According to PET-OMat-S+D3(BJ) (machine-learned potential), trigonal Se (remark: doubtful: it relaxed to a cell whose proportions differ from the given one's by over 8%) has a softest optical mode frequency at q = 0 (negative if unstable) of 114.2 1/cm.